[RPBE ΔSCF on r2SCAN+rVV10 geometries] adsorbate-free Mo (110) facet, surface Mo atom (bonded to 10 Mo, and to Cl of the adsorbate; level with the adsorbate-free surface's top heavy atom; one of 4 alike) beside reacted AlMeCl2 (split into CH3Al (on Mo) and 2 × Cl (on Mo)), at a coverage of 0.89/nm² (remark: its lab check passed, but had no case like this; other products may be lower): Mo 3d5/2 core-level binding energy relative to EF (calibrated against one experimental peak) = 227.72 eV, Mo 3d5/2 core-level shift with respect to the substrate line = -0.17 eV
[PBEsol ΔSCF on r2SCAN+rVV10 geometries] Ge(100)-(2×1), with one OH and one H on each dimer, and every OH on the same side of the row, Mo atom (bonded to 2 O and 2 Cl, and to O of the surface) of intact adsorbed MoO2Cl2, coverage 0.78 per nm² (remark: its lab check passed, but had no case like this; its calibration, in a metal, may not carry over; less sure, as electrons probably drifted into a level that the hole pulls down; functionals disagree widely; less sure for a transition metal in a compound): BE(Mo 3d5/2) relative to E_vac of the surface prior to adsorption (single-line experimental calibration) = 235.76 eV
[PBEsol ΔSCF on r2SCAN+rVV10 geometries] adsorbate-free Au (111) facet, Mo atom (in ClMoO2; bonded to 2 O and Cl, and to 3 Au of the surface) of the adsorbed product of the step MoO2Cl2 → MoO2Cl* + Cl*, at a coverage of 0.86/nm² (remark: its lab check passed, but had no case like this; the real surface's full reconstruction is left out; its calibration, in a metal, may not carry over; the product may have lower forms; less sure for a transition metal in a compound): Mo 3d5/2 core-level binding energy relative to EF (calibrated against one experimental peak) = 229.71 eV
[RPBE ΔSCF on r2SCAN+rVV10 geometries] Ir(111), with a quarter layer of O in fcc hollows (2×2), Mo atom (in Cl3MoO; bonded to O and 3 Cl, and to O of the surface) of reacted MoOCl4 (split into Cl3MoO (on Ir and O) and Cl (on Ir)), coverage 0.98 per nm² (remark: its lab check passed, but had no case like this; its calibration, in a metal, may not carry over; other products may be lower; less sure for a transition metal in a compound): Mo 3d5/2 core-level binding energy relative to EF (calibrated against one experimental peak) = 229.78 eV
[r2SCAN ΔSCF on r2SCAN+rVV10 geometries] bare Si(100) p(2×2) surface with tilted dimers, Mo atom (bonded to 2 O and 2 Cl) of intact adsorbed MoO2Cl2, at a coverage of 0.85/nm² (remark: its lab check passed, but had no case like this; its calibration, in a metal, may not carry over; at best metastable, as a reacted form is lower; less sure, as electrons probably drifted into a level that the hole pulls down; about the mean of a spin-split line; less sure for a transition metal in a compound): BE(Mo 3d5/2) relative to E_vac of the surface prior to adsorption (single-line experimental calibration) = 235.04 eV